Computed values

| Crystal | Symmetry | Case | Method | Result |
|---|---|---|---|---|
| SrLaZr2O6 | I-42m | on the lattice of SrLaTi2O6 | r2SCAN | average DOS within approximately ±0.2 eV of the Fermi level 0.290 states/eV per atom |
| Rh-Ag compound RhAg4 | #87 | [001] axis strained uniaxially by +2.4% | MS0 | average DOS within approximately ±0.2 eV of the Fermi level 0.492 states/eV per atom; strain energy per atom 2.238 meV/atom; uniaxial stress (tension positive) 1.958 GPa |
| ruthenium lead phosphide (RuPb4P4) | #1 | - | SOGGA11 | average DOS within approximately ±0.2 eV of the Fermi level 0.243 states/eV per atom |
| Mg-Ta-Rh compound MgTaRh2 | #139 | - | r2SCAN+SOC | average DOS within approximately ±0.2 eV of the Fermi level 0.364 states/eV per atom; ⟨vF⟩ 5.315 10⁵ m/s |